Calculated properties

- Sc2Nb3Ge3 (Amm2): DFT (r2SCAN) unscreened plasma energy of free electrons 2.02 eV, least unscreened plasma energy over polarisations 1.42 eV, lowest plasmon 18.41 eV, sunlight absorbed by an opaque piece 46 %, daylight through a 10 nm film 23 %, width of hyperbolic range 0.00 eV
- Sr2RhIrSi2 (P-4m2, no. 115): r2SCAN+rVV10 absorption of a small sphere in water (400 to 700 nm) 25 μm²/μm³, absorption of a small sphere in water (700 to 1350 nm) 8.5 μm²/μm³